Calculated properties

the aqueous cleavage of the Si-H bond of SiH(GeH3)(OH)-H (a cluster model of SiGe) by F⁻, 3 further explicit waters, etchant at 1 mol/L, associative path; PBE0-D3(BJ)/SMD//B3LYP-D4 (remark: this method missed its lab check; the change with temperature is unreliable; rough, as its top isn't a saddle); per-bond log10 TST rate (rate in s⁻¹) for 1 M etchant at T = 80 °C: -0.7
m-hafnium dioxide, (O_i + H_i) complex, spin-polarized, total moment 1 μB at charge state -2 and 0 μB at charge state -3, not the lowest-energy structure but a metastable one at charge state -3; DFT-HSE06 (remark: one charge is never the lowest (negative U); the pair isn't bound at some charges; such values missed their lab check); E_rel (q = -2, from the q = -3 geometry): 2.66 eV
Mn monomer on bare GaAs(110), not reacted with the substrate; r2SCAN+rVV10 (remark: this method missed its lab check); E_bind vs. free atom (> 0 if bound): 2.33 eV
first transition state in the aqueous cleavage of the Ge-O bond of GeF3-OSi(OH)3 (a cluster model of a silicate of Ge) by acid hydrolysis with H3O⁺, 3 further explicit waters, etchant at 1 mol/L, associative path; at this point: Ge-O forms and H transfer; ωB97M-V/SMD//B3LYP-D4; bond order (Wiberg) of the Ge–O linkage to the departing fragment: 0.80; intrinsic atomic orbital partial charge on the central germanium atom: 1.97 e; IAO-derived partial atomic charge on the O being displaced: -0.96 e; Wiberg bond index of the forming Ge–O bond: 0.18